hexagonal BN in P63/mmc, layered hexagonal structure, uniaxial tension along [10-10], other stresses relaxed
functional: HSE06 on r2SCAN+rVV10 geometries
remark: on a coarse k-mesh that may miss the band edges
Eg at the r2SCAN+rVV10 peak stress: 4.98 eV

cubic AlAs in F-43m, fully relaxed (110)[001] shear deformation
functional: HSE06 on r2SCAN geometries
remark: on a coarse k-mesh that may miss the band edges
Eg at the highest stress reached with r2SCAN: 0.00 eV

HfS2 in P-3m1, 1T polytype, in shear on (0001) along [2-1-10], other stresses relaxed
functional: r2SCAN+rVV10
remark: the indices depend on the axes' setting, which may be turned 180° about c from the usual one; on a k-mesh that may miss the band edges
computed Eg at 8.4% strain in shear: 1.28 eV
computed Eg at 9.5% strain in shear: 1.26 eV
computed Eg at 10.5% strain in shear: 1.25 eV
computed Eg at 14% strain in shear: 1.23 eV

cubic ZnTe in F-43m, decohesion between adjacent (111) planes, cleaved between atomic layers 2.65 Å apart, one surface Zn-terminated and the other Te-terminated
functional: r2SCAN
remark: on a k-mesh that may miss the band edges
computed Eg (rigid opening δ = 1.05 Å): 0.45 eV
computed Eg (rigid opening δ = 1.4 Å): 0.00 eV
computed Eg (rigid opening δ = 1.9 Å): 0.00 eV
computed Eg (rigid opening δ = 2.6 Å): 0.00 eV
computed Eg (rigid opening δ = 3.6 Å): 0.00 eV

tetragonal TiBaO3 in P4mm, tetragonal perovskite, [101] uniaxial tensile stress, remaining stresses relaxed to zero
functional: HSE06 on r2SCAN geometries
remark: in r2SCAN the structure is unstable, or nearly so, even before it's strained; on a coarse k-mesh that may miss the band edges
Eg at the highest stress reached with r2SCAN: 4.69 eV

hexagonal CdSe in P63mc, decohesion between adjacent (10-10) planes, wurtzite, cleaved across the 2.50 Å interlayer spacing, mixed Cd/Se termination on both faces
functional: r2SCAN
remark: on a k-mesh that may miss the band edges
computed Eg (rigid opening δ = 1.05 Å): 0.89 eV
computed Eg (rigid opening δ = 1.4 Å): 0.84 eV
computed Eg (rigid opening δ = 1.9 Å): 0.81 eV
computed Eg (rigid opening δ = 2.6 Å): 0.81 eV
computed Eg (rigid opening δ = 3.6 Å): 0.84 eV

TiO2 in I41/amd, anatase structure, in shear on (011) along [100], other stresses relaxed
functional: HSE06 on r2SCAN geometries
remark: on a coarse k-mesh that may miss the band edges
Eg at the highest stress reached with r2SCAN: 3.67 eV

GaSb in F-43m, in shear on (111) along [11-2], other stresses relaxed
functional: r2SCAN
remark: on a k-mesh that may miss the band edges
computed Eg at 17.5% strain in shear: 0.00 eV
computed Eg at 21% strain in shear: 0.00 eV
computed Eg at 24.5% strain in shear: 0.00 eV
computed Eg at 28% strain in shear: 0.00 eV
computed Eg at 31.5% strain in shear: 0.00 eV
computed Eg at 35% strain in shear: 0.00 eV

orthorhombic ZrO2 in Pca21, polar orthorhombic cell, lattice parameters b < c < a, shear along [010] on (001), other stresses fully relaxed
functional: r2SCAN
remark: on a coarse k-mesh that may miss the band edges
Eg at the highest stress reached with r2SCAN: 4.18 eV

hexagonal Ge3N4 in P63/m, β-Si3N4 structure, uniaxial tensile stress along [2-1-10]
functional: r2SCAN
remark: on a k-mesh that may miss the band edges
computed E_gap (tensile strain = 12.5%): 1.11 eV
computed E_gap (tensile strain = 15%): 0.74 eV
computed E_gap (tensile strain = 17.5%): 0.40 eV
computed E_gap (tensile strain = 18.8%): 0.24 eV
computed E_gap (tensile strain = 19.4%): 0.18 eV

SrTiO3 in Pm-3m, cleavage on the (111) plane, cubic perovskite structure, a cut that shares one atomic plane's atoms between the two sides, with O outermost on one side and Sr and O on the other
functional: r2SCAN
remark: in r2SCAN the structure is unstable, or nearly so, even before it's strained; this cut was chosen for its relaxed work, and a flat one may break fewer bonds; on a k-mesh that may miss the band edges
computed Eg (rigid opening δ = 1.4 Å): 0.48 eV
computed Eg (rigid opening δ = 1.9 Å): 0.20 eV
computed Eg (rigid opening δ = 2.6 Å): 0.11 eV
computed Eg (rigid opening δ = 3.6 Å): 0.12 eV

rhombohedral GeTe in R3m, polar rhombohedral structure, in compression along [10-10], other stresses relaxed
functional: r2SCAN
remark: on a k-mesh that may miss the band edges; past the first instability in r2SCAN
computed band-gap energy at 10% strain in compression: 0.00 eV
computed band-gap energy at 12% strain in compression: 0.00 eV
computed band-gap energy at 14% strain in compression: 0.00 eV
computed band-gap energy at 16% strain in compression: 0.00 eV
computed band-gap energy at 18% strain in compression: 0.00 eV
computed band-gap energy at 19% strain in compression: 0.00 eV

InP in F-43m, ordered substitutional alloy with Al occupying 1/8 of the In sites, cell formula In7AlP8, SG F-43m, charge 0, shear plane (111), shear direction [11-2], other σij = 0
functional: r2SCAN
remark: on a k-mesh that may miss the band edges
computed Eg at a shear strain of 0% (highest filled to lowest empty state, 0 if the solute contributes carriers): 1.31 eV
computed Eg at a shear strain of 1.4% (highest filled to lowest empty state, 0 if the solute contributes carriers): 1.27 eV
computed Eg at a shear strain of 3.5% (highest filled to lowest empty state, 0 if the solute contributes carriers): 1.22 eV
computed Eg at a shear strain of 7% (highest filled to lowest empty state, 0 if the solute contributes carriers): 1.12 eV
computed Eg at a shear strain of 10.5% (highest filled to lowest empty state, 0 if the solute contributes carriers): 1.04 eV
computed Eg at a shear strain of 14% (highest filled to lowest empty state, 0 if the solute contributes carriers): 0.96 eV